First-principles data

monoclinic C14H18Ag2Cl4N2 (No. 12), +3% biaxial strain in the (001) plane by r2SCAN → calculated electronic band gap 1.0 eV
tetragonal Ni4AgSn2Sb (No. 139) by PBEsol → formation enthalpy 0.2 eV/atom
rhombohedral TiMoRuCo3 (No. 160) by PBEsol+DMFT → largest persistent d-electron local moment in the paramagnet 0.319 μ_B, largest equal-time local magnetic moment of any d shell 1.823 μ_B, mass enhancement factor 1.413
monoclinic Hf4N5 (No. 12) by MACE-MPA-0 (machine-learned potential) → formation enthalpy -1.8 eV/atom
Ti2Rh8Zn3InGa2 (I4/mmm) by r2SCAN → DOS near E_F (about ±0.4 eV) 0.238 states/eV per atom
Fe5Co2Sn (I4/mmm) by r2SCAN → average volume per atom 13 Å³/atom
hexagonal Ba2AuCuAs2 (No. 187), at 8 GPa by r²SCAN+D3(BJ) → DOS near E_F (about ±0.2 eV) 0.075 states/eV per atom
InGaAl8As4P6 (Pm), +1.5% biaxial strain in the (001) plane by WC → calculated electronic band gap 1.3 eV
rhombohedral Sr4Se3 (No. 166) by rev-vdW-DF2 → formation enthalpy -1.8 eV/atom
MoSi2-type U2Mo by optPBE-vdW → formation enthalpy 0.1 eV/atom
orthorhombic MgBe3S3Se (No. 25) by r2SCAN → K_0 82 GPa
hexagonal BaRh3Sn2 (No. 191) by r²SCAN+SOC → DOS near E_F (about ±0.2 eV) 0.340 states/eV per atom
rhombohedral SrMgSn2O6 (No. 146), on the lattice of MgCdSn2O6 by HSE06 → calculated min. direct gap 4.588 eV
rhombohedral NaBrF2 (No. 166), at 5 GPa by r2SCAN → electron effective mass m* 0.79 m_0
trigonal NbWMoS6 (No. 156), +3% uniaxial strain along [11-20] by r²SCAN+D3(BJ) → DOS near E_F (about ±0.2 eV) 0.293 states/eV per atom, ΔE vs. the undeformed cell 9.473 meV atom⁻¹, uniaxial stress (tension positive) 5.383 GPa
orthorhombic CoNiPt2 (No. 25) by PBEsol → DOS near E_F (about ±0.4 eV) 1.289 states/eV per atom, spin polarisation near the Fermi level -40.87 %, largest atomic spin magnetic moment 1.901 μ_B, energy relative to the Pmmm ordering with 17% unlike pairs -4.538 meV atom⁻¹